Relaxed structures from a DFT study of interstitial B at the Si core of the 90° Shockley partial in SiC (F-43m)

They can include metastable forms and reference structures, such as a clean host or a free molecule. Learned potentials proposed many of the starting structures, and made any amorphous part.

The defect in the dipole's cell (BC288Si288, charge +2, net moment 1 μB), relaxed in r2SCAN:
577
Lattice="15.0888 -15.1411 0.0158 16.9147 15.1411 -0.0209 0 0 12.3218" pbc="T T T"
C 12.053 -10.413 0.011
Si 13.833 -9.778 0.008
Si 19.142 -9.741 0.012
C 8.442 -7.88 0.018
C 13.822 -7.881 0.009
C 19.137 -7.871 0.012
Si 15.607 -7.254 0.008
Si 20.905 -7.252 0.018
Si 10.238 -7.241 0.015
C 15.644 -5.363 0.007
C 20.927 -5.382 0.016
C 10.267 -5.317 0.014
Si 22.7 -4.785 0.027
Si 6.593 -4.703 0.008
Si 12.09 -4.715 0.011
Si 17.433 -4.734 0.006
C 22.753 -2.901 0.026
C 27.844 -2.917 0.005
C 12.188 -2.818 0.012
Si 14.036 -2.198 0.006
C 14.289 -0.313 0.005
C 16.278 2.212 0
C 27.267 2.158 0.003
C 11.065 2.335 0.005
Si 18.084 2.844 -0.005
Si 12.829 2.9 0.006
C 18.153 4.733 0.001
C 23.549 4.683 0.027
C 12.863 4.761 0.01
Si 25.351 5.328 0.004
Si 9.344 5.393 0
Si 14.631 5.379 0.005
Si 19.951 5.353 0.004
C 9.339 7.241 0.005
C 14.634 7.254 0.007
C 19.965 7.253 0
Si 11.104 7.855 0.024
Si 16.399 7.887 -0.001
Si 21.753 7.883 0.004
C 11.08 9.715 0.049
C 16.36 9.773 -0.007
C 21.728 9.789 -0.008
Si 12.826 10.356 0.005
Si 18.122 10.406 -0.012
Si 10.922 0.492 0.116
Si 23.545 2.755 0.063
Si 24.523 -2.323 0.17
C 25.056 -0.5 0.604
Si 8.734 0.554 0.919
C 26.589 -0.493 1.313
C 13.051 -12.935 1.541
Si 14.81 -12.295 1.543
C 14.737 -10.405 1.547
C 20.034 -10.379 1.542
Si 16.501 -9.769 1.547
C 16.49 -7.884 1.548
C 18.291 -5.369 1.548
C 7.548 -5.293 1.547
Si 9.359 -4.652 1.533
Si 14.775 -4.732 1.548
C 20.149 -2.869 1.542
C 3.811 -2.828 1.544
C 14.884 -2.839 1.545
C 9.389 -2.667 1.506
Si 5.579 -2.159 1.537
Si 16.705 -2.204 1.538
Si 11.333 -2.15 1.54
C 22.171 -0.382 1.488
C 5.234 -0.281 1.5
C 16.954 -0.318 1.516
Si 3.432 0.336 1.511
Si 18.774 0.312 1.494
Si 30.172 0.312 1.502
C 3.26 2.225 1.521
C 13.644 2.222 1.548
C 18.965 2.2 1.527
C 8.46 2.329 1.47
Si 26.267 2.726 1.549
Si 20.799 2.805 1.532
Si 4.983 2.896 1.516
Si 15.433 2.853 1.543
Si 10.216 2.951 1.542
C 15.495 4.737 1.544
C 20.848 4.71 1.542
C 26.243 4.667 1.538
C 10.221 4.792 1.55
Si 6.699 5.389 1.539
Si 17.277 5.369 1.541
C 17.289 7.258 1.54
C 22.667 7.254 1.548
Si 13.749 7.875 1.549
Si 19.069 7.887 1.538
C 13.712 9.75 1.548
C 19.036 9.782 1.532
Si 15.461 10.396 1.534
Si 20.811 10.419 1.53
C 15.37 12.281 1.519
Si 17.106 12.929 1.514
C 16.894 14.822 1.501
Si 11.129 -9.805 1.553
C 11.129 -7.883 1.554
C 21.779 -7.895 1.556
Si 12.929 -7.256 1.551
Si 23.545 -7.292 1.558
Si 7.544 -7.236 1.558
Si 18.259 -7.249 1.55
C 12.966 -5.353 1.552
C 23.541 -5.447 1.563
Si 20.066 -4.752 1.552
Si 25.29 -4.836 1.627
Si 21.925 -2.272 1.555
Si 26.964 -2.329 1.553
C 11.723 -0.29 1.586
Si 13.509 0.336 1.56
Si 22.655 5.327 1.566
Si 11.993 5.386 1.551
C 11.988 7.243 1.56
C 25.262 -2.995 1.715
C 24.384 2.108 1.655
Si 23.92 0.232 1.867
B 7.963 0.09 2.718
C 29.277 -0.336 3.001
Si 21.344 0.269 3.019
Si 27.399 0.265 2.958
Si 6.025 0.444 3.014
C 15.716 -12.927 3.08
Si 17.461 -12.285 3.079
C 12.049 -10.421 3.088
C 17.395 -10.403 3.085
Si 13.831 -9.782 3.086
Si 19.146 -9.761 3.085
C 8.441 -7.882 3.097
C 13.822 -7.886 3.088
C 19.132 -7.891 3.088
Si 15.606 -7.255 3.087
Si 20.894 -7.275 3.091
Si 10.234 -7.233 3.091
C 15.645 -5.365 3.087
C 20.903 -5.419 3.091
C 10.253 -5.29 3.089
Si 22.669 -4.845 3.096
Si 6.644 -4.66 3.091
Si 12.085 -4.71 3.09
Si 17.432 -4.734 3.086
C 22.675 -3.02 3.091
C 27.847 -2.903 3.1
C 12.172 -2.811 3.091
C 17.536 -2.846 3.082
C 6.632 -2.684 3.086
Si 2.863 -2.203 3.076
Si 8.566 -2.165 3.125
Si 14.043 -2.192 3.086
Si 19.328 -2.221 3.079
C 2.631 -0.311 3.062
C 14.342 -0.31 3.083
C 19.549 -0.334 3.056
Si 0.819 0.324 3.058
Si 16.137 0.325 3.071
Si 10.946 0.368 3.126
C 16.293 2.214 3.077
C 21.66 2.157 3.096
C 27.242 2.164 3.061
C 5.859 2.297 3.059
C 11.015 2.252 3.093
Si 18.096 2.844 3.072
Si 29.029 2.819 3.055
Si 7.607 2.887 3.077
Si 12.807 2.867 3.089
C 12.85 4.741 3.091
C 18.161 4.737 3.078
C 23.546 4.682 3.127
C 7.595 4.755 3.076
Si 25.351 5.325 3.086
Si 9.344 5.404 3.085
Si 14.626 5.369 3.085
Si 19.959 5.357 3.082
C 14.63 7.247 3.087
C 9.336 7.251 3.088
C 19.976 7.264 3.078
Si 11.108 7.851 3.106
Si 16.398 7.884 3.08
Si 21.769 7.898 3.084
C 11.089 9.7 3.131
C 16.359 9.771 3.075
C 21.759 9.826 3.072
Si 12.826 10.36 3.094
Si 18.122 10.405 3.069
C 18.025 12.295 3.057
Si 14.463 12.917 3.05
Si 23.534 2.756 3.184
Si 24.356 -2.348 3.267
C 9.173 -0.275 3.438
C 23.844 -0.514 3.73
C 22.306 -0.502 4.405
C 26.732 -0.381 4.543
C 13.037 -12.938 4.615
Si 14.803 -12.299 4.617
C 14.732 -10.408 4.625
C 20.037 -10.378 4.627
Si 11.147 -9.783 4.629
Si 16.499 -9.772 4.623
C 11.138 -7.871 4.628
C 16.487 -7.887 4.627
C 21.78 -7.888 4.63
Si 12.934 -7.25 4.628
Si 18.256 -7.253 4.625
Si 23.547 -7.281 4.645
Si 7.542 -7.241 4.639
C 12.97 -5.351 4.627
C 18.286 -5.375 4.627
C 23.544 -5.43 4.649
C 7.548 -5.303 4.636
Si 20.06 -4.765 4.627
Si 14.776 -4.73 4.627
C 20.135 -2.893 4.622
C 3.817 -2.824 4.615
C 14.886 -2.838 4.626
Si 21.907 -2.328 4.612
Si 26.958 -2.272 4.629
Si 5.588 -2.162 4.614
Si 16.704 -2.202 4.623
C 5.291 -0.276 4.58
C 11.772 -0.291 4.63
C 16.944 -0.316 4.621
Si 3.458 0.342 4.593
Si 13.539 0.335 4.626
Si 18.75 0.317 4.604
Si 30.146 0.31 4.559
C 3.267 2.227 4.603
C 13.654 2.224 4.626
C 18.952 2.206 4.618
Si 20.779 2.819 4.621
Si 26.338 2.806 4.634
Si 4.99 2.897 4.607
Si 15.441 2.855 4.619
Si 10.216 2.966 4.63
C 15.499 4.739 4.624
C 20.84 4.72 4.627
C 26.278 4.711 4.621
C 10.225 4.801 4.622
Si 22.648 5.337 4.648
Si 6.701 5.395 4.61
Si 11.996 5.39 4.632
Si 17.281 5.369 4.62
C 11.99 7.246 4.643
C 17.291 7.259 4.62
C 22.664 7.258 4.63
Si 13.751 7.875 4.629
Si 19.071 7.887 4.618
C 13.717 9.745 4.627
C 19.038 9.784 4.61
Si 15.461 10.398 4.613
Si 20.814 10.42 4.611
C 15.368 12.287 4.596
Si 17.106 12.931 4.591
C 16.884 14.823 4.564
Si 25.3 -4.824 4.686
Si 9.367 -4.683 4.658
C 25.277 -2.975 4.739
C 9.409 -2.741 4.7
Si 11.349 -2.16 4.654
C 24.557 2.142 4.739
C 8.47 2.321 4.67
Si 24.987 0.259 4.951
Si 8.841 0.547 5.083
Si 21.517 0.259 6.049
C 2.634 -0.307 6.134
C 19.636 -0.338 6.104
C 29.359 -0.339 6.115
Si 0.809 0.324 6.13
Si 27.564 0.264 6.076
Si 6.02 0.381 6.138
Si 10.988 0.509 6.097
C 21.691 2.157 6.138
Si 29.04 2.83 6.148
Si 18.126 10.409 6.149
C 18.031 12.301 6.136
Si 14.468 12.908 6.137
C 15.71 -12.926 6.155
Si 17.453 -12.281 6.154
C 12.052 -10.414 6.17
C 17.394 -10.397 6.161
Si 13.833 -9.778 6.168
Si 19.144 -9.74 6.157
C 8.442 -7.884 6.18
C 13.822 -7.882 6.17
C 19.137 -7.87 6.163
Si 10.242 -7.252 6.174
Si 15.606 -7.253 6.168
Si 20.904 -7.25 6.167
C 15.644 -5.362 6.169
C 20.927 -5.381 6.17
C 10.275 -5.337 6.175
Si 22.7 -4.784 6.186
Si 6.596 -4.708 6.173
Si 12.094 -4.723 6.172
Si 17.433 -4.733 6.167
C 22.753 -2.9 6.186
C 27.844 -2.916 6.166
C 6.522 -2.808 6.167
C 12.2 -2.827 6.175
C 17.539 -2.844 6.164
Si 2.872 -2.199 6.155
Si 8.319 -2.174 6.205
Si 14.046 -2.199 6.171
Si 19.34 -2.22 6.155
C 14.315 -0.314 6.175
Si 16.113 0.325 6.162
C 16.283 2.213 6.163
C 27.267 2.158 6.162
C 5.871 2.265 6.15
C 11.078 2.353 6.169
Si 18.087 2.845 6.157
Si 23.545 2.754 6.225
Si 12.844 2.909 6.168
Si 7.573 2.966 6.162
C 18.155 4.735 6.163
C 23.549 4.681 6.189
C 7.576 4.803 6.163
C 12.869 4.768 6.17
Si 25.35 5.326 6.165
Si 9.345 5.401 6.166
Si 14.636 5.383 6.166
Si 19.952 5.354 6.165
C 9.34 7.247 6.169
C 14.637 7.257 6.168
C 19.966 7.254 6.162
Si 11.105 7.858 6.186
Si 16.402 7.89 6.161
Si 21.754 7.883 6.167
C 11.081 9.717 6.211
C 16.363 9.776 6.154
C 21.729 9.789 6.155
Si 12.827 10.358 6.166
Si 24.523 -2.322 6.33
C 7.788 -0.303 6.306
C 25.056 -0.499 6.764
C 26.589 -0.492 7.473
C 13.051 -12.934 7.699
Si 14.809 -12.293 7.7
C 14.737 -10.405 7.705
C 20.024 -10.354 7.693
Si 11.13 -9.808 7.714
Si 16.501 -9.768 7.703
C 11.13 -7.89 7.715
C 16.49 -7.883 7.707
C 21.772 -7.869 7.71
Si 12.929 -7.257 7.713
Si 23.545 -7.284 7.719
Si 7.542 -7.242 7.722
Si 18.26 -7.249 7.706
C 12.967 -5.353 7.716
C 18.292 -5.369 7.707
C 23.542 -5.441 7.724
C 7.547 -5.304 7.71
Si 20.067 -4.751 7.71
Si 9.367 -4.688 7.697
Si 14.775 -4.732 7.712
C 20.15 -2.869 7.703
C 3.814 -2.818 7.708
C 9.41 -2.759 7.669
C 14.882 -2.839 7.714
Si 21.925 -2.271 7.716
Si 26.964 -2.328 7.713
Si 11.312 -2.162 7.683
Si 16.703 -2.206 7.704
Si 5.584 -2.149 7.711
C 22.172 -0.382 7.651
C 5.239 -0.258 7.691
C 11.628 -0.274 7.671
C 16.943 -0.32 7.693
Si 3.426 0.35 7.686
Si 13.467 0.342 7.69
Si 18.769 0.311 7.663
Si 30.17 0.313 7.657
C 3.248 2.235 7.681
C 13.643 2.223 7.706
C 18.962 2.199 7.691
C 8.423 2.334 7.712
Si 26.268 2.725 7.71
Si 20.798 2.803 7.695
Si 4.958 2.927 7.669
Si 10.206 2.924 7.715
Si 15.432 2.853 7.703
C 15.494 4.737 7.705
C 20.846 4.709 7.704
C 26.243 4.665 7.699
C 10.211 4.775 7.71
Si 22.654 5.324 7.728
Si 6.684 5.428 7.687
Si 11.988 5.379 7.712
Si 17.277 5.369 7.702
C 11.985 7.239 7.721
C 17.289 7.259 7.702
C 22.665 7.25 7.709
Si 13.747 7.874 7.71
Si 19.069 7.889 7.7
C 13.712 9.749 7.709
C 19.038 9.786 7.693
Si 15.461 10.395 7.695
Si 20.814 10.424 7.692
C 15.369 12.281 7.678
Si 17.105 12.93 7.673
C 16.892 14.823 7.652
Si 25.292 -4.834 7.788
C 24.384 2.107 7.816
C 25.263 -2.993 7.876
Si 8.249 0.525 7.87
Si 23.921 0.232 8.029
Si 27.399 0.265 9.118
C 15.706 -12.924 9.239
Si 17.447 -12.277 9.24
C 17.39 -10.397 9.245
Si 13.831 -9.782 9.247
Si 19.139 -9.748 9.245
C 19.129 -7.883 9.248
Si 15.607 -7.256 9.249
C 15.646 -5.366 9.25
Si 17.433 -4.737 9.248
C 17.536 -2.85 9.245
C 6.645 -2.659 9.242
Si 2.852 -2.198 9.235
Si 14.019 -2.195 9.249
Si 19.329 -2.224 9.241
Si 8.599 -2.148 9.24
C 2.597 -0.305 9.214
C 9.155 -0.311 9.197
C 14.254 -0.308 9.249
C 19.548 -0.337 9.22
C 29.277 -0.336 9.159
Si 0.801 0.325 9.213
Si 16.094 0.326 9.235
Si 21.344 0.268 9.181
Si 10.884 0.362 9.25
Si 5.956 0.538 9.232
C 11.018 2.236 9.244
C 16.281 2.211 9.24
C 27.243 2.164 9.222
C 5.806 2.38 9.223
Si 18.089 2.841 9.234
Si 29.03 2.819 9.216
Si 12.799 2.862 9.247
Si 7.546 3.018 9.227
C 18.158 4.734 9.24
C 7.569 4.84 9.232
Si 25.351 5.323 9.247
Si 9.343 5.41 9.246
Si 14.621 5.366 9.246
Si 19.957 5.356 9.243
C 14.627 7.244 9.247
C 9.339 7.256 9.25
C 19.976 7.264 9.24
Si 16.395 7.882 9.241
Si 21.769 7.9 9.245
C 16.357 9.769 9.235
C 21.76 9.83 9.233
Si 18.119 10.404 9.23
C 18.019 12.294 9.217
Si 14.462 12.917 9.21
C 12.05 -10.421 9.25
C 8.441 -7.886 9.259
C 13.823 -7.886 9.251
Si 20.89 -7.262 9.252
Si 10.236 -7.241 9.254
C 20.902 -5.411 9.252
C 10.257 -5.312 9.253
Si 22.669 -4.841 9.257
Si 12.079 -4.706 9.252
Si 6.647 -4.65 9.251
C 22.676 -3.018 9.252
C 27.847 -2.903 9.26
C 12.154 -2.796 9.253
C 21.659 2.156 9.257
Si 23.534 2.755 9.346
C 12.845 4.735 9.25
C 23.545 4.68 9.289
Si 11.108 7.852 9.267
C 11.09 9.7 9.292
Si 12.826 10.36 9.255
Si 24.357 -2.346 9.428
C 23.845 -0.513 9.891
Si 8.144 0.536 10.445
C 22.308 -0.502 10.566
C 26.734 -0.38 10.704
C 5.181 -0.264 10.735
Si 30.141 0.309 10.721
C 8.418 2.333 10.734
C 16.873 14.823 10.725
C 13.034 -12.938 10.778
Si 14.8 -12.298 10.781
C 14.732 -10.408 10.788
C 20.022 -10.353 10.796
Si 11.148 -9.782 10.793
Si 16.498 -9.771 10.788
C 11.139 -7.871 10.794
C 16.488 -7.887 10.79
C 21.774 -7.867 10.797
Si 18.257 -7.253 10.791
Si 23.546 -7.277 10.807
Si 7.541 -7.239 10.798
Si 12.934 -7.248 10.79
C 18.288 -5.377 10.79
C 23.544 -5.427 10.81
C 7.546 -5.301 10.795
C 12.967 -5.346 10.789
Si 20.061 -4.766 10.791
Si 25.301 -4.824 10.847
Si 9.363 -4.68 10.805
Si 14.775 -4.73 10.788
C 20.137 -2.894 10.785
C 3.807 -2.824 10.771
C 14.878 -2.837 10.784
C 9.404 -2.749 10.824
Si 21.909 -2.328 10.774
Si 26.959 -2.271 10.791
Si 11.303 -2.159 10.819
Si 16.697 -2.205 10.782
Si 5.572 -2.146 10.762
C 11.594 -0.272 10.846
C 16.923 -0.319 10.775
Si 3.4 0.347 10.752
Si 13.445 0.342 10.808
Si 18.74 0.315 10.761
C 3.242 2.235 10.767
C 13.637 2.221 10.788
C 18.947 2.204 10.778
Si 15.428 2.85 10.781
Si 20.777 2.818 10.781
Si 26.339 2.806 10.796
Si 4.953 2.928 10.776
Si 10.197 2.913 10.773
C 15.492 4.735 10.784
C 20.839 4.719 10.787
C 26.279 4.711 10.782
C 10.211 4.768 10.781
Si 22.647 5.337 10.809
Si 6.684 5.427 10.778
Si 11.985 5.375 10.793
Si 17.276 5.366 10.781
C 11.985 7.235 10.803
C 17.288 7.256 10.78
C 22.663 7.258 10.79
Si 13.747 7.868 10.79
Si 19.069 7.885 10.779
C 13.714 9.74 10.788
C 19.036 9.782 10.77
Si 15.459 10.395 10.774
Si 20.811 10.421 10.77
C 15.365 12.284 10.757
Si 17.1 12.93 10.752
C 25.278 -2.974 10.901
C 24.558 2.142 10.9
Si 24.989 0.259 11.113
C 7.724 -0.301 12.002
Si 21.517 0.26 12.207
Si 27.565 0.263 12.239
C 15.705 -12.926 12.321
Si 17.448 -12.281 12.325
C 17.392 -10.397 12.329
C 6.514 -2.804 12.318
C 17.539 -2.845 12.321
Si 2.863 -2.2 12.315
Si 19.339 -2.22 12.315
Si 8.3 -2.145 12.268
C 2.603 -0.31 12.298
C 19.635 -0.338 12.259
C 29.359 -0.34 12.28
Si 0.795 0.322 12.296
Si 16.098 0.325 12.314
Si 5.98 0.373 12.268
C 21.691 2.158 12.297
C 5.859 2.262 12.292
Si 29.04 2.83 12.312
Si 7.56 2.961 12.283
C 7.573 4.8 12.306
C 18.025 12.296 12.296
Si 14.467 12.907 12.299
